Task: estimate the HSE result for Mg2PbSnS4 (P2/m).
Answer: energy of formation -0.93 eV/atom

Task: estimate the SevenNet-0+D3(BJ) (machine-learned potential) result for Ba2BiNbO6 (C2/m).
Answer: energy of formation -2.55 eV/atom

Task: estimate the MACE-MPA-0 (machine-learned potential) result for Nb5Mo (P-3m1).
Answer: energy of formation -0.04 eV/atom

Q: What does GGA-PBEsol give for V2NiAl2B2 (Cmmm)?
A: The energy of formation is -0.66 eV/atom.

Q: What does GGA-PBEsol give for Pd2Pt6Zr (Imm2)?
A: The energy of formation is -0.51 eV/atom.

Task: estimate the GGA-PBEsol result for Y2CoPtGa4Al8 (I4/mmm).
Answer: energy of formation -0.57 eV/atom

Q: What does mBEEF give for Zr4TiSe5 (C2/m)?
A: The energy of formation is -1.11 eV/atom.

Task: estimate the SevenNet-l3i5 (machine-learned potential) result for In3Al2N4Sb (R3m).
Answer: energy of formation -0.07 eV/atom

Q: What does LDA give for MgIrZn2O6 (R3) (remark: doubtful: it includes the strain energy of another functional's geometry)?
A: The energy of formation is -1.68 eV/atom.

Task: estimate the TM result for Nb3S5Se (P3m1) (remark: doubtful: it includes the strain energy of another functional's geometry).
Answer: energy of formation -1.13 eV/atom

Q: What does GGA-PBEsol give for InSeS (P21/c)?
A: The energy of formation is -0.39 eV/atom.

Task: estimate the AM05 result for Sc5HfMn4 (P4/mmm) (remark: doubtful: it includes the strain energy of another functional's geometry).
Answer: energy of formation 0.25 eV/atom

Q: What does mBEEF give for KTaN2 (Fd-3m)?
A: The energy of formation is -0.99 eV/atom.

Task: estimate the PBEsol+D3(BJ) result for CsTlHg2Sb2 (P-3m1) (remark: doubtful: it includes the strain energy of another functional's geometry).
Answer: energy of formation -0.14 eV/atom

Task: estimate the PET-OMat-S (machine-learned potential) result for MnNi6Zn (P-6m2).
Answer: energy of formation -0.10 eV/atom

Q: What does MS2 give for Sn3Pb2Si3 (P3m1)?
A: The energy of formation is 0.38 eV/atom.

Task: estimate the r2SCAN+SOC result for SrLi2Pt (Cmcm) (remark: doubtful: it includes the strain energy of another functional's geometry).
Answer: energy of formation -0.46 eV/atom

Task: estimate the r²SCAN result for Ru7Si2O12 (C2/c) (remark: doubtful: a missing or small moment may come from starting with too little spin, or none).
Answer: energy of formation -1.06 eV/atom

Q: What does rev-vdW-DF2 give for Ce2GeBr2 (P-3m1)?
A: The energy of formation is -1.47 eV/atom.

Q: What does SCAN give for Hf3IrAu2Al3 (P-62m) (remark: doubtful: it includes the strain energy of another functional's geometry)?
A: The energy of formation is -1.01 eV/atom.

In the lab, Ni3Sb (δ, Pmmn) shows a formation enthalpy of -75.3 kJ/mol.
Task: estimate the HSE result for Ni3Sb (I4/mmm).
Answer: energy of formation -0.17 eV/atom

Q: What does LDA give for Sr3Bi2Te6 (R-3m) (remark: doubtful: it includes the strain energy of another functional's geometry)?
A: The energy of formation is -1.08 eV/atom.

Q: What does HSE give for Ba2CdF6 (I4/mmm)?
A: The energy of formation is -3.39 eV/atom.

Q: What does BEEF-vdW give for La2CoIr3B4C2 (P42/mcm) (remark: doubtful: it includes the strain energy of another functional's geometry)?
A: The energy of formation is -0.53 eV/atom.